Q: What does HISS give for cubic Pd₂Si(311) (Fm3̄m) (11.9 Å film)?
A: The theoretical electronic band gap is 0.00 eV.
Experiment gives bulk Pd2Si (P-62m) a band gap of 0 eV (a metal, no gap).

Q: What does GGA-PBEsol give for the (11-20) surface of HfAuAl (P63/mmc) (6.7 Å film)?
A: The γ_surf is 1.82 J m-2.